First-principles data

According to DFT-PBEsol, a single Al atom adsorbed on Nb(100) (remark: the same calculation in r2SCAN+rVV10 missed its lab check on metal adatoms) has an adsorption energy from the free atom (negative if bound) of -4.541 eV.
According to RPBE, a single N atom adsorbed on Ta(100) (remark: not checked against measurements) has an adsorption energy from the free atom (negative if bound) of -7.806 eV.
At the r²SCAN+rVV10 level, a single Sb atom adsorbed on Ir(100) (remark: not checked against measurements) shows an adsorption energy from the free atom (negative if bound) of -5.930 eV.
According to RPBE, a lone W adatom on the Ni-alloyed Cu(100) surface, with Ni in 25% of top-layer sites (remark: the same calculation in r2SCAN+rVV10 missed its lab check on metal adatoms; functionals disagree on its spin; the added element's arrangement is assumed) has an adsorption energy from the free atom (negative if bound) of -3.598 eV.
At the r²SCAN+rVV10 level, a single Au atom adsorbed on clean ZrN(100) (remark: this method missed its lab check on metal adatoms; the program warned about an electronic state) shows an adsorption energy from the free atom (negative if bound) of -3.528 eV.
At the HSE06+D3(BJ)//r²SCAN+rVV10 level, a single Na adatom on bare Ge(100), with buckled dimers (p(2×2)) (remark: the same calculation in r2SCAN+rVV10 missed its lab check on metal adatoms; it lies within the top layers, so is no ordinary adatom; may depend on the cell and k-mesh) shows an adsorption energy from the free atom (negative if bound) of -2.013 eV.
At the DFT-PBEsol level, a lone zinc adatom on the bare (-111) facet of monoclinic-phase HfO<sub>2</sub> (remark: the same calculation in r2SCAN+rVV10 missed its lab check on metal adatoms) shows an adsorption energy from the free atom (negative if bound) of -0.375 eV.
At the DFT-PBEsol level, a single N adatom on bare α-Al2O3(0001) (remark: not checked against measurements) shows an adsorption energy from the free atom (negative if bound) of -1.437 eV.
According to DFT-PBEsol, an isolated Ru adatom on Au(111) under 1.5% biaxial compressive strain (remark: the same calculation in r2SCAN+rVV10 missed its lab check on metal adatoms) has an adsorption energy from the free atom (negative if bound) of -3.633 eV.
According to rev-vdW-DF2, a single F atom adsorbed on clean RuAl(110) (remark: not checked against measurements) has an adsorption energy from the free atom (negative if bound) of -4.763 eV.
According to DFT-PBEsol, a single Ir atom adsorbed on V(110) (remark: the same calculation in r2SCAN+rVV10 missed its lab check on metal adatoms) has an adsorption energy from the free atom (negative if bound) of -8.790 eV.
According to DFT-PBEsol, a single Rh atom adsorbed on Al(100) (remark: the same calculation in r2SCAN+rVV10 missed its lab check on metal adatoms; the adatom is metastable, as it's lower once it enters or rearranges the surface; the adatom is partly embedded, or the surface buckles under it) has an adsorption energy from the free atom (negative if bound) of -8.110 eV.
At the RPBE level, a single Nb adatom on Fe(100) (remark: the same calculation in r2SCAN+rVV10 missed its lab check on metal adatoms; functionals disagree on its spin) shows an adsorption energy from the free atom (negative if bound) of -5.537 eV.
At the r²SCAN+rVV10 level, a single Au atom adsorbed on clean InP(110) (remark: this method missed its lab check on metal adatoms) shows an adsorption energy from the free atom (negative if bound) of -2.616 eV.